DFT results

(CH₃)₂NNH₂* → N(CH₃)₂* + NH₂* on Ir(111) precovered with 7.8 Cl atoms/nm², 1.03 nm² of surface per periodic cell; optB88-vdW//rev-vdW-DF2 (remark: the same calculation in rev-vdW-DF2 missed its lab check on clean surfaces' barriers; the barrier may be too high, as the path starts above the reactants' lowest state; the saddle has no imaginary mode on a rigid slab; the layer rearranges into a higher form than its reference, and a lower one may exist; the search may have missed a lower arrangement of the layer; any barrier to entering the layer is left out); apparent activation energy relative to the gas-phase reactant 0.08 eV
elementary step MoO₂Br₂* → MoOBr₂* + O* on Al-covered Mo(321) with 5.4 preadsorbed Al atoms per nm², 1.11 nm² of surface per periodic cell; rev-vdW-DF2 (remark: this method missed its lab check on clean surfaces' barriers); apparent activation energy relative to the gas-phase reactant -5.08 eV; transition-state destabilisation relative to the clean surface, both energies referenced to the gas (positive = less stable) 1.17 eV
reaction Ru(cymene)(chd)* → Ru(cymene)* + chd* on Ru(10-15) precovered with 0.6 cymene per nm², 1.69 nm² cell, chd: 1,3-cyclohexadiene, cymene: p-cymene; r2SCAN+rVV10//rev-vdW-DF2 (remark: the same calculation in rev-vdW-DF2 missed its lab check on clean surfaces' barriers; the barrier may be far too high, as the path may not begin at the reactant's lowest pose; the layer rearranges into a higher form than its reference, and a lower one may exist; close to its periodic image, so may depend on the cell's size; the search may have missed a lower arrangement of the layer); apparent activation energy relative to the gas-phase reactant -4.84 eV; transition-state destabilisation relative to the clean surface, both energies referenced to the gas (positive = less stable) 1.02 eV
decomposition of surface-bound RhH(CO)₄ to surface-bound Rh(CO)₄ and H on Rh(111) already carrying 9.9 H adatoms per nm², 1.01 nm² of surface per periodic cell; RPBE//rev-vdW-DF2; apparent activation energy relative to the gas-phase reactant -1.60 eV